Computed values

The (10-10) surface of SrNiCu₂ in #166 (3.6 Å thick) was studied in r2SCAN+rVV10, where its surface energy equals 1.53 J/m².
Within rSCAN, Cu₂ZnGa₂S₅ in #8 (remark: doubtful: it includes the strain energy of another functional's geometry) is found to have an E_f of -0.76 eV/atom.
Within r²SCAN, PrSF in #129 is found to have a net spin moment of 0.67 μ_B/atom.
Within HSE, the (11-20) surface of CsTlZn2Sb2 in P-3m1 (6.8 Å film) is found to have a calculated minimum vertical band gap of 0.932 eV.
Within GGA-PBEsol, Mg2Cd3Te5 in Imm2 is found to have a volume per atom of 33.8 A^3/atom.
Sr4MgZnSb3As in Cm was studied in M06-SX (remark: doubtful: it includes the strain energy of another functional's geometry), where its mixing energy relative to Sr₄MgZnSb₄ and Sr₄MgZnAs₄ in the Cm structure equals 2.168 meV/atom.
Ca₃Pd₂ in #127 was studied in r2SCAN+D3(BJ)-ATM, where its DOS near EF (about ±0.4 eV) equals 0.417 states/eV per atom.
A slab cut parallel to the (100) plane of Zn₂Ge₃O₈ (roughly 10 angstroms thick, using the ordered phase's crystallographic axes, outermost zinc atoms replaced by cadmium) was studied in HSE, where its E_vac − E_VBM equals 5.75 eV.
Within r2SCAN+D3(BJ)-ATM, a neutral V_S center (site 2 of 4) in TiPt₃S₈ in #164 (pure-element reservoirs, 48-atom supercell) is found to have an E_form of 2.18 eV.
MnIn₂HfO₆ in #146 was studied in BLYP, where its highest spin moment of any atom equals 4.436 Bohr magnetons.
A neutral V_Zr center (site 2 of 2) in a sheet of Zr₃TaSe₈ (pure-element reservoirs, 36-atom supercell) was studied in r2SCAN+D3(BJ), where its E_form equals 6.27 eV.
Within QSGW, ScAl₂B₃N₆ in #157 is found to have a calculated bandgap of 5.59 eV.